Simulation summary

Q: What does ωB97M-V/SMD//B3LYP-D4 give for the Si-Si bond-breaking attack of OH⁻(aq) on the SiF3-SiH3 cluster model of silicon (3 further explicit waters, etchant at 1 mol/L, associative path) (remark: this method missed its lab check)?
A: The Eel(reactant complex) − Eel(separated reactants) is -22.0 kJ/mol, the ΔEel (separated reactants → INT1 adduct) is -46.8 kJ/mol, the electronic energy of the second saddle point (2 H transferred) relative to the separated-reactant asymptote is -46.4 kJ/mol, the electronic energy ΔE of intermediate 2 (adduct) referenced to the free reactants is -146.0 kJ/mol, the electronic energy of the third transition state relative to the separated reactants (Si-Si breaks) is -66.4 kJ/mol and the electronic energy of the third intermediate relative to the separated reactants (with the bond broken and a new group on the center) is -76.9 kJ/mol.

Task: estimate the ωB97X-D3(BJ) result for gaseous GeH3F⁺ (doublet, rearranged, cation of: fluorogermane).
Answer: net atomic charge of germanium in the Hirshfeld scheme 0.64 e, Hirshfeld q_min(H) 0.03 e, max. Hirshfeld charge on one H atom 0.32 e, net atomic charge of fluorine in the Hirshfeld scheme -0.02 e, unpaired spin population on germanium from Hirshfeld analysis 0.78 and min. Hirshfeld spin on one H atom 0.00

Q: What does r2SCAN meta-GGA give for the recoil ejection of Cl from the surface of Cl-passivated 2×1 Si(100) surface with each dimer atom capped by a single Cl (kick 25° from the outward normal at a random open azimuth to the Cl atom, which has 1 Cl-Si bond to the surface and is outermost, 1.18 nm² cell at 0 K)?
A: The pre-recoil Cl–Si bond distance between the kicked species and the surface is 2.06 angstrom and the q_Bader of the kicked Cl (before the kick) is -0.73 e.

Q: What does DFT (PBEsol) give for interstitial N in a stack of amorphous SiO2 between TiN(001) electrodes with 1.7 more O per nm² (2.0 Å from the electrode's outer plane at interface 1, 8.6×10¹³ per cm²) (remark: one site in one model; not checked against measurements)?
A: The formation energy at the metal gate Fermi level, chemical potential from N2 molecules is 0.59 eV.

Q: What does r2SCAN+rVV10//rev-vdW-DF2 give for the reaction Rh(Me-amd)(CO)2(g) → Rh(s) + CH3NCCH2(g) + HCN(g) + 2 CO(g) + 3/2 H2(g) (Me-amd: N,N'-dimethylacetamidinate) (remark: this method missed its lab check, putting depositions too far uphill)?
A: The ZPE-uncorrected reaction energy (electronic energies only) is 5.04 eV, the reaction free energy at 200 °C with each gas at 1 bar is 1.42 eV, the reaction free energy at 300 °C with each gas at 1 bar is 0.78 eV and the reaction free energy at 400 °C with each gas at 1 bar is 0.15 eV.

Task: estimate the HSE06-D3(BJ)//r2SCAN+rVV10 result for the reaction [C5H7O2]* + Mo(cht)(CO)3 → [C5H7O2]Mo(cht)(CO)2* + CO (Mo(cht)(CO)3 = tricarbonyl(cycloheptatriene)molybdenum) at a full inhibitor layer of acetylacetone (enol) (bound by Hacac + OH* → C5H7O2* + H2O; 3.6 per nm²), less one molecule per cell, on a-Al2O3 with a surface OH coverage of 7.2 per nm² (1.11 nm² cell) (remark: not checked against measurements; a lower path may exist; one patch of a glass that a learned potential made; the slab has a lower form; the top may be a constrained point on the way into the layer).
Answer: apparent barrier (transition state vs. separated reactants) 2.11 eV

Q: What does HSE06 hybrid DFT give for Mg-Hf co-doped wurtzite Al0.67Sc0.33N with 2.08% Mg and 2.08% Hf on the cation sites (stress-free, one quasi-random Al30Sc16HfMgN48 cell)?
A: The vL along c at constant D is 8.48 km s⁻¹.

Q: What does harmonic transition-state theory on rev-vdW-DF2 give for the reaction Mo((CH3)3CN)2(N(CH3)2)2* → Mo((CH3)3CN)2(N(CH3)2)* + N(CH3)2* on Mo(110) precovered with 1.1 (CH3)3CN per nm² (1.75 nm² cell) (remark: this method missed its lab check on clean surfaces' barriers; an adsorbed state may be short-lived; the barrier may be far too high, as the top wasn't joined to the reactant; no saddle, as the path falls straight to the products; may be too fast, as any rise to the separated fragments isn't counted)?
A: The log10 of the forward rate constant in s⁻¹ at 200 °C is 10.1, the log10 of the forward rate constant in s⁻¹ at 300 °C is 10.7 and the log10 of the forward rate constant in s⁻¹ at 400 °C is 11.2.

Task: estimate the RPBE//r2SCAN+rVV10 result for (tert-butyl)(dimethylamino)dimethylsilane adsorbed on clean Ru(0001) surface (1.01 nm² cell) (remark: not checked against measurements).
Answer: non-dissociative adsorption energy (negative if bound) 0.96 eV

Task: estimate the r2SCAN-D4//ωB97X-D3(BJ) result for the gas-phase dissociative electron attachment e⁻ + SiHF2Br → SiHF2⁻ + Br (remark: not checked against measurements).
Answer: thermochemical onset at 0 K 2.65 eV

Q: What does ωB97M-V//ωB97X-D3(BJ) give for gaseous CH3C(CH2)CCH2 (remark: not checked against measurements)?
A: The adiabatic electron affinity is 0.77 eV.

Q: What does LAK on r2SCAN geometries give for an O atom (bonded to 4 In; 3.28 Å from the defect) at an O vacancy holding one H (charge +1; as H on metal; the missing O was bonded to 3 In; nearest metals In at 2.3 Å, In at 2.7 Å, In at 2.8 Å, In at 2.8 Å and In at 3.6 Å) in amorphous In2O3 (a-In2O3) (remark: such values missed their lab check; a learned potential made the glass)?
A: The oxygen-17 quadrupolar coupling C_Q is -2.10 MHz.

Q: What does r2SCAN meta-GGA give for an In atom (bonded to 5 O and 1 H; to 6 O without the defect; 1.95 Å from the defect) at interstitial H (charge -1; as H on metal; nearest metals Zn at 1.9 Å, In at 1.9 Å, Ga at 2.6 Å, In at 2.8 Å and Zn at 2.8 Å) in amorphous In-Ga-Zn-O (In:Ga:Zn = 1:3:2) (remark: not checked against measurements; a learned potential made the glass; usually not the lowest form at this charge; includes a lasting rearrangement of the glass; without the cell's charged background, about 0.2 eV higher per unit of positive charge; with the core hole its sign may differ)?
A: The initial-state In 1s binding energy relative to the average for indium in the defect-free film is 0.16 eV and the initial-state In 1s core-level binding energy shift relative to the same atom in the defect-free structure is 0.32 eV.

Q: What does DFT (PBEsol) give for HfO2 with the monoclinic P21/c structure, Sm acceptors on 6.25% of the cation sublattice, O-site vacancies (1.56%) providing charge compensation (stress-free, one quasi-random Hf30Sm2O63 cell)?
A: The ⟨ε^S⟩, static relative permittivity is 18.2, the lowest principal static κ at fixed strain is 15.3, the intermediate principal static dielectric constant at constant strain is 18.6 and the largest principal static dielectric constant at fixed strain is 20.5.

Q: What does ωB97M-V without VV10//ωB97X-D3(BJ) give for gaseous HfCl4(AsH3) (name: (arsine)tetrachlorohafnium)?
A: The permanent dipole moment is 4.23 D.

Task: estimate the binary-encounter-Bethe (BEB) theory on Hartree-Fock orbitals with an ωB97M-V threshold result for gaseous Ga(O2CH)3 (name: tris(formato)gallium) (remark: not checked against measurements).
Answer: total ionization cross section at an incident electron energy of 100 eV 15.1 Å², total ionization cross section at an incident electron energy of 200 eV 13.3 Å², total ionization cross section at an incident electron energy of 500 eV 8.64 Å² and total ionization cross section at an incident electron energy of 1000 eV 5.48 Å²